Compound	Symmetry	Case	Method	Remark	Result
TiPd2Co	P4/mmm	-	MACE-MPA-0 (machine-learned potential)	-	incompressibility 186 GPa
V6ON5	I4/mmm	-	SCAN	-	density of states within about 0.4 eV of the Fermi energy 0.698 states/eV per atom
monoclinic ordered Y3Sc0.5In0.5N4	P2/m	uniaxially strained by +0.8% along [100]	PET-OMat-S (machine-learned potential)	-	cell volume per atom 14.2 Å3/atom
tetragonal GaCuMg4	I422	+2.4% equibiaxial strain in (110), other strain components zero	vdW-DF-cx	doubtful	energy difference ΔE with respect to the unstrained lattice 8.153 meV atom⁻¹
rhombohedral niobium disulfide	R-3m	uniaxial [11-20] strain of -3%, laterally clamped	SCAN+rVV10	-	density of states within about 0.2 eV of the Fermi energy 0.543 states/eV per atom; average v_F 4.802 10⁵ m/s
monoclinic Mg3Cd3S4Se2	C2/m	-	HSE06	-	calculated lowest direct band-gap energy E_dir 2.007 eV
monoclinic AlGa2SbSe3	Cm	-	PET-MAD-S 1.6 (machine-learned potential)	-	lowest zone-center optical phonon frequency (negative if imaginary) 47.05 1/cm
trigonal ordered Al0.5In0.5CrO4	P-3m1	-	DSH	-	calculated lowest direct band-gap energy E_dir 2.662 eV
Cs2RbAsF6	Fm-3m	-	r²SCAN	-	cell volume per atom 20.9 Å3/atom
hexagonal Co3ReHf2	P63/mmc	-	PBEsol	-	E_form -0.43 eV atom⁻¹
monoclinic Pd3RuGe4	Pm	-	LDA	-	density of states within about 0.2 eV of the Fermi energy 0.372 states/eV per atom
orthorhombic TaAuAgLiTe4	P222	-	r²SCAN	-	E_form -0.46 eV atom⁻¹
cubic MnAg2I6	Fm-3m	-	SevenNet-l3i5 (machine-learned potential)	-	lowest zone-center optical phonon frequency (negative if imaginary) -79.39 1/cm
Nb6FeBi2	P-62m	-4.5% biaxial strain in the (11-20) plane, other dimensions held	HSEsol+SOC	-	density of states within about 0.2 eV of the Fermi energy 0.509 states/eV per atom
chalcopyrite silver thiogallate	-	-	GLLB-SC	-	electron band mass 0.18 m0
hexagonal Ni3LuSi2	P6/mmm	-	PBEsol+DMFT	-	largest screened d-shell local moment in the paramagnetic phase 0.077 Bohr magnetons; max. instantaneous d moment 0.998 Bohr magnetons; quasiparticle mass enhancement 1.195
monoclinic CuAg2FrTe2	C2/m	-	PBEsol	-	E_form -0.24 eV atom⁻¹
tetragonal ZnPt2CaGe	P4/nmm	-	PBEsol	-	incompressibility 113 GPa
monoclinic H3PS4	Cm	-	MACE-MPA-0+D3(BJ) (machine-learned potential)	-	E_form -0.26 eV atom⁻¹
tetragonal Zn2GdGe2	I4/mmm	-	PBEsol	-	E_form -0.42 eV atom⁻¹
orthorhombic AgSrAs	Immm	-	HSE06	-	incompressibility 49 GPa
monoclinic Cu2LuLaCa2Se6	Pm	-	r²SCAN	doubtful	hole conductivity effective mass (directional harmonic mean) 0.912 m0
Ge3Cl2Br4	P-3m1	+2.4% biaxial strain in the (0001) plane	r²SCAN+rVV10	-	ε_zz (z normal to the (0001) plane) -2.399 %
Fe4CoPd2Ni	I4/mmm	+2.4% biaxial strain in the (001) plane, other dimensions held	r²SCAN	-	density of states within about 0.2 eV of the Fermi energy 0.863 states/eV per atom; spin polarisation of the electronic states near the Fermi level -71.42 %; maximum spin magnetic moment on a single atom 3.218 Bohr magnetons; m_L (most magnetic element) 0.063 Bohr magnetons; energy difference ΔE with respect to the unstrained lattice 14.69 meV atom⁻¹; average of the two in-plane principal stresses (tension taken as positive) 7.404 GPa